Simulation summary

At the PBEsol ΔSCF on r2SCAN geometries level, the In-Sc pair (In_Ga–Sc_Ga) in hexagonal gallium mononitride (charge 0, atom: N with 2 Ga at 1.92 Å, 1 Sc at 2.05 Å and 1 In at 2.10 Å, 2.1 Å from the defect) (remark: such values missed their lab check) shows a N 1s core-level shift (CLS) referenced to the ideal bulk crystal of -0.47 eV.
According to r2SCAN on HSE06 geometries, Mg on C's site next to a vacancy of C in C (Fd-3m) (charge -3, spin 1/2, about Ci symmetry, nucleus: C with 3 C at 1.49 to 1.51 Å and 1 Mg at 2.06 Å, 2.75 Å from the atom with the most spin, mean of 2 alike) (remark: in a test radical the isotropic part was over 25% off the all-electron value) has a ¹³C Fermi contact term a of 66.0 MHz and an axial component b of the carbon-13 hyperfine tensor (A∥ = a + 2b) of 19.2 MHz.
According to harmonic transition-state theory on rev-vdW-DF2, SiH4(ads) → SiH3(ads) + H(ads) on iPr-amd-precovered (1.3 nm⁻²) Co/Si-terminated CoSi(100) (1.56 nm² cell, iPr-amd: N,N'-diisopropylacetamidinate) (remark: this method missed its lab check on clean surfaces' barriers; the saddle has no imaginary mode on a rigid slab; the saddle is mainly another motion than the bond's breaking) has a common logarithm of the rate constant of the back reaction in s⁻¹ per site, at 300 °C and unit coverages of 8.2 and a log10 of the reactive sticking coefficient at 300 °C, neglecting site blocking by the layer of 0.0.
At the HISS level, interstitial O near the SiO2/Al0.25Ga0.75N interfaces on both polar faces (0.3 Å into the amorphous SiO2 from interface 2, the N face, (000-1), of Al0.25Ga0.75N against SiO2, bonded to 1 Ga + 1 O + 1 Si at charge +2, bonded to 1 Ga + 1 Si at charge -2) (remark: one site in one model; shallow levels aren't counted; the defect moves or rebonds away from this site; its depth differs with its charge) shows a stable charge state q at E_F = E_V (Al0.25Ga0.75N) of 2 e and a stable defect charge state at E_F = E_C of Al0.25Ga0.75N of -2 e.
According to ωB97M-V//r2SCAN+rVV10, HfCp(NMe2)3 adsorbed on fluorinated bixbyite Y2O3(111), with 3.1 bridging F per nm² (coverage 0.52 per nm², intact) (remark: not checked against measurements) has an adsorption energy E_ads (negative = exothermic) of -2.05 eV.
According to r2SCAN-D4/SMD//B3LYP-D4, Ta–O bond cleavage in TaO(OH)2-OTaO(OH)2 (a cluster model of Ta2O5) by H2O2 in aqueous solution with the reagent's O–O bond left intact (pathway with the entering group first bound to the metal, at 1 M etchant with 3 more explicit waters) (remark: this method missed its lab check; in ωB97M-V/SMD it lies below a neighboring minimum, so is no barrier from that side; includes the metal's uptake of water; the metal may hold too few waters; forms with a further bridge, which can be much lower, were left out) has a Gibbs free energy of the second transition state (H transfer) relative to the separated reactants at 25 °C of -99.3 kJ/mol.
At the RPBE//rev-vdW-DF2 level, the decomposition of *CH3OH to *CH3 and *OH on CO-modified Ir(111) (CO coverage 3.9 nm⁻²) (1.03 nm² surface supercell) (remark: not checked against measurements) shows an energy of reaction with all species adsorbed separately of 0.29 eV.
According to transition-state theory with Eckart tunneling on PBE0-D3(BJ)//ωB97X-D3(BJ), the gas-phase formation of Si(CH2CH3)(OCH3)3 and Zn(C2H5)(CH3O) from Si(OCH3)4 and Zn(C2H5)2 via ligand exchange (remark: not checked against measurements) has a base-10 logarithm of the limiting high-pressure rate constant k_∞ in cm³ molecule⁻¹ s⁻¹ at 100 °C of -28.2, a base-10 logarithm of the limiting high-pressure rate constant k_∞ in cm³ molecule⁻¹ s⁻¹ at 200 °C of -25.8, a base-10 logarithm of the limiting high-pressure rate constant k_∞ in cm³ molecule⁻¹ s⁻¹ at 300 °C of -24.1 and a base-10 logarithm of the limiting high-pressure rate constant k_∞ in cm³ molecule⁻¹ s⁻¹ at 400 °C of -22.9.
At the DFT-r2SCAN level, an Y-on-Al substitution in normal spinel magnesium aluminium oxide shows a Bader charge on Y for defect charge state q = 0 of 2.17 e.
At the DFT-HSE06 level, an O vacancy in amorphous In2O3 (in cells of 150 atoms) (averaged over 7 sites having 4 In about the O site, Fermi energy at the conduction band edge, with respect to ½O2) (remark: a learned potential made the glass; not checked against measurements; some of its traps are shallow in r2SCAN, and may ionise in a larger cell) shows a formation energy in charge state 0 of 3.34 eV.
At the HISS level, N on O's site with added H near the interface of amorphous Al2O3 on ZnO(11-20) (ZnO side of interface 1, d = 2.3 Å) (remark: one site in one model; the passivant doesn't stay bonded at the defect; an unsure charge correction; not checked against measurements) shows a H binding energy E_b (free-atom reference, E_F at the ZnO VBM, positive = bound) of 4.27 eV.
According to ωB97M-V/SMD//B3LYP-D4, the second transition state in the aqueous oxidation of the Ge-Ge bond of Ge(OGeH3)2(GeH3)-GeH3 (a cluster model of germanium under its native oxide) by peracetic acid (3 further explicit waters, etchant at 1 mol/L, multistep oxidation; at this point: 2 Ge-O bonds form, Ge-Ge breaks and O-O breaks) (remark: probably too high, as this functional overestimates saddles with a long O-O bond) has a Ge(central)–Ge(leaving) Wiberg index of 0.65, an IAO atomic charge at the Ge centre of 1.00 e, an IAO charge q(Ge) of the leaving atom of 0.31 e and a Ge-O Wiberg bond order (forming bond) of 0.06.
At the ωB97M-V/C-PCM//B3LYP-D4 level, the aqueous Si(OH)F2-OSiH3 + H3PO4 reaction (Si–O cleavage, SiO2 cluster model) (plus 2 explicit H2O, etchant conc. 1 M, proceeding associatively) (remark: this method missed its lab check; in ωB97M-V/SMD it lies below a neighboring minimum, so is no barrier from that side) shows a Gibbs free energy of the second transition state (H transfer) relative to the separated reactants at 25 °C of 48.2 kJ/mol and a ΔG(TS3, Si–O cleavage) vs. separated reactants at 25 °C of 44.6 kJ/mol.
According to DFT-PBEsol, the band of the rock of CH3 bonded to Si (the 3rd highest in wavenumber of 3 such; one mode per cell) at the reacting site after the step O-H* + SiMe3(NMe2) → O-SiMe3* + HNMe2 on Si(111)–OH at 100% coverage of the Si atop sites (1.2 nm² supercell) (remark: not checked against measurements; an idealized termination; the product may have lower forms; rough, from few k-points) has a per-cell infrared absorption intensity summed over x and y in the surface plane of 0.4 km/mol.
At the LAK on r2SCAN geometries level, an O atom (bonded to 3 In; 2.92 Å from the defect) at an O vacancy holding one H (charge +1; as H on metal; the missing O was bonded to 3 In and 1 Ga; nearest metals In at 2.0 Å, In at 2.4 Å, Ga at 2.5 Å, In at 2.6 Å and In at 2.8 Å) in non-crystalline In-Ga oxide of metal composition In:Ga = 3:1 (remark: such values missed their lab check; a learned potential made the glass; includes a lasting rearrangement of the glass) shows a nuclear quadrupole coupling constant C_Q of ¹⁷O of 3.24 MHz.
According to DFT-r2SCAN, InSb (F-43m) at a substitutional Se doping level of 2.3×10²⁰ cm⁻³ (Sb-site dopant fraction x = 1.56%) (neutral dopant in a periodic supercell, lattice parameters fixed at undoped r2SCAN+rVV10 values, -43m site symmetry) (remark: not checked against measurements) has an average distance from Se to its nearest neighbors of 2.791 Å, a distance of Se from the ideal lattice position of 0.00 Å and an average nearest-neighbor distance of the replaced atom in the undoped crystal of 2.824 Å.
According to rev-vdW-DF2//r2SCAN+rVV10, the ligand transfer Cl* + Htfac → tfac* + HCl (tfac = trifluoroacetylacetonate), which hands tfac to a top Mg atom (originally bonded to 5 Cl) on MgCl2(10-14) (1.56 nm² cell) (remark: not checked against measurements; includes a rearrangement after desorption) has a desorption energy of the product molecule of -0.22 eV.
According to PBEsol on HSE06 geometries, the Te-vacancy pair (Te_As–V_Ga) in zinc-blende gallium monoarsenide (F-43m) (charge 0, spin 1, about C3v symmetry, nucleus: Te with 3 Ga at 2.64 Å, part of the defect, 3.68 Å from the atom with the most spin) (remark: the ground state is unsure; probably depends on the cell's size) has a net unpaired spin inside the atomic Voronoi polyhedron of 0.019 electrons.
At the ωB97M-V//ωB97X-D3(BJ) level, the protonolysis reaction Ru(OH)F4(g) + H2O(g) → Ru(OH)2F3(g) + HF(g) (remark: this method missed its lab check on activation energies; the saddle lies below the separated products) shows a ΔH‡(298 K) from separated reactants on the quartet surface of -53.7 kJ/mol.
According to r2SCAN+rVV10, the ZrSSe/ZrS2 heterobilayer, ZrSSe top layer (S-Zr-Se from below) offset by 1/6 of the cell's long diagonal from AbC CaB stacking (stacking written bottom to top (capitals = anions), both layers on one strained lattice, AbC AbC at 1/3) (remark: not checked against measurements) has a total energy relative to the AbC AbC-stacked bilayer of 47.13 meV per unit cell, an interlayer spacing d (between the facing atomic planes) of 3.328 Å and a ΔV (top vacuum − bottom vacuum) of -49.8 mV.
According to HSE06 ΔSCF on r2SCAN+rVV10 geometries, a C atom (bonded to 3 H and C) of intact adsorbed acetic acid on hydroxylated α-Al2O3(1-102), with 4.1 terminal OH and 4.1 bridging OH per nm² (coverage 0.82 per nm²) (remark: not checked against measurements; a bond of the surface opens) has a C 1s BE shift (reference: C attached to C and 3 H in AcOH vapor) of -1.54 eV.
According to PBEsol on r2SCAN geometries, Ga impurity in hexagonal osmium (P63/mmc) (remark: the same calculation in r2SCAN missed its lab check on differences between solutes) has an equilibrium vacancy-mechanism diffusion activation energy Q, measured from its lowest-energy site of 6.03 eV.
According to HSE06 on r2SCAN geometries, a Ga atom (with a share of the trapped electrons; neighbours O at 1.87, 1.93 and 1.97 Å; nearest metal Ga at 2.58 Å; 2.96 Å from the defect) at interstitial H (charge -1; as a hydroxyl; nearest metals Zn at 2.6 Å, Ga at 2.6 Å, Zn at 2.7 Å, Zn at 2.8 Å and Ga at 2.9 Å) in non-crystalline Ga-Zn oxide of metal composition Ga:Zn = 1:1 (remark: such values missed their lab check; a learned potential made the glass; metals trap two of the electrons) has a ⁷¹Ga QCC (C_Q) of 33.4 MHz and an asymmetry η_Q of the quadrupole coupling tensor of 0.46.
At the PBE0-D3(BJ)/SMD//B3LYP-D4 with no outer waters level, the aqueous conversion of [WOF(OH)3]⁻ (distorted trigonal bipyramidal, doublet) to [WOF(OH)3(H2O)]⁻ (octahedral, doublet) (equation balanced using liquid H2O) (remark: not checked against measurements) shows a standard free energy change ΔG° at 25 °C of 13.1 kJ/mol.